Calculated properties

Crystal  Space group  System  Theory  Remark  Result
trigonal As2 Ca1 O6 (10-11) surface  No. 162  -  HSE06, with the vacuum from r2SCAN+rVV10  -  IP (HSE06) 9.11 eV; hybrid-functional (HSE06) electron affinity at the most stable facet 3.33 eV
monoclinic Al3 Cs1 Sb2 Te2 (001) surface  No. 15  -  HSE06, as a correction to r2SCAN+rVV10  -  IP (HSE06) 4.18 eV; electron affinity χ calculated with HSE06 2.23 eV
GdBO3  Pnma  (011) surface, against: SiC  HSE06, as a correction to r2SCAN  about 1.0 eV more on a face of like energy; the crystal distorts in a learned potential  IP (HSE06) 6.74 eV; electron affinity χ calculated with HSE06 0.22 eV
LiVMoO6  C2/m  (001) surface  HSE06, as a correction to r2SCAN+rVV10  -  IP (HSE06) 10.08 eV; hybrid-functional (HSE06) electron affinity at the most stable facet 5.95 eV